Calculated properties

lithium yttrium copper phosphide (LiYCu$_{2}$P$_{2}$) in P-3m1, No. 164, pair: Cu Li | PET-MAD, in a cluster expansion on structures that the potential relaxed and DFT didn't (remark: or higher) | temperature of full disorder by a learned potential's cluster expansion: 4000 K